[r2SCAN+rVV10] Ir₂CaP₂ (P3₂21): κL along the highest-κ direction at 300 K (r2SCAN, BTE) = 6.75 W m⁻¹ K⁻¹